rhombohedral C4Si (space group R3m, No. 160), uniaxially strained by +1.2% along [0001]
functional: r2SCAN
mh* (harmonic average over directions): 0.517 m_e
strain energy: 2.789 meV atom⁻¹
uniaxial stress σ (positive in tension): 9.909 GPa

Pb3MgTeSSe2 (space group C2/m)
functional: WC
remark: doubtful: it includes the strain energy of another functional's geometry
E_f: -0.7 eV atom⁻¹

rhombohedral Sc-Ru-Au-Ga compound Sc4RuAu2Ga (space group R-3m, No. 166)
functional: MACE-MPA-0 (machine-learned potential)
remark: without LO-TO splitting
highest phonon wavenumber at q = 0 (without LO–TO splitting): 217 cm-1

rhombohedral Co-Al compound CoAl6 (space group R-3m, No. 166), ferromagnetic (0001) planes stacked antiferromagnetically
functional: PBEsol
remark: doubtful: differences from other cells or methods may come from unequal k-meshes, smearings or other settings
total energy with respect to the ferromagnetically initialised solution: 22.20 meV per Co atom

tetragonal ordered In0.4Al0.6As0.8Sb0.2 (space group I-4m2, No. 119)
functional: B1WC
calculated minimum direct energy gap: 1.423 eV

monoclinic ordered Hf0.5Ti0.5ZrO (space group Pm, No. 6), ordered, space group Pm, 62% unlike pairs
functional: r2SCAN
volume: 15 Å3/atom

orthorhombic Ti-Rh-Cu-Al compound Ti3Rh2Cu2Al (space group Pmm2, No. 25), +2.4% (001) biaxial strain
functional: WC
average DOS within approximately ±0.2 eV of the Fermi level: 0.936 states/eV per atom

tetragonal Mn-Fe compound MnFe3 (space group P4/mmm, No. 123)
functional: PBEsol
average DOS within approximately ±0.2 eV of the Fermi level: 1.031 states/eV per atom
mean Fermi speed: 2.506 10⁵ m/s
spin polarization ratio near the Fermi energy: 41.85 %
maximum spin magnetic moment on a single atom: 2.263 μ_B
total energy with respect to the P2/m structure: -6.46 meV atom⁻¹